Mg4La3Sc in P4/mmm, Li substituting for Mg (9-fold site), 25% Li / GGA-PBEsol / density of states within about 0.4 eV of the Fermi level: 1.080 states/eV per atom
cubic Ga2NV3 in #213, boron substituting for nitrogen, 1/4 substitution / HSE / density of states within about 0.4 eV of the Fermi level: 0.371 states/eV per atom
monoclinic Ga2GeSiSr3 in #5, antimony substituting for germanium, 1/5 substitution / r2SCAN+D3(BJ) / density of states within about 0.4 eV of the Fermi level: 0.296 states/eV per atom
Mg2La8Ag4ZnCu in P2/m / GGA-PBEsol / density of states within about 0.4 eV of the Fermi level: 1.038 states/eV per atom / shear modulus (Hill average): 11.37 GPa / Young's modulus (Hill average): 31.77 GPa / highest zone-centre vibration of the computed cell: 200.7 cm⁻¹ / Poisson's ratio (Hill average): 0.397 / longitudinal speed of sound in a polycrystal: 3.145 km/s
Mg14NbGa in P-6m2, neutral O interstitial, 32-atom cell / r²SCAN / density of states within about 0.4 eV of the Fermi level: 0.399 states/eV per atom
Sr2Pd5Au5 in Pmmm / GGA-PBEsol / density of states within about 0.4 eV of the Fermi level: 0.482 states/eV per atom
trigonal Ba3O9Ta2Ti in #164, chlorine substituting for oxygen (next to 2 Ta), 1/27 substitution / r2SCAN+D3(BJ) / density of states within about 0.4 eV of the Fermi level: 0.263 states/eV per atom
monoclinic Ag2Au5 in #15 / TM / density of states within about 0.4 eV of the Fermi level: 0.280 states/eV per atom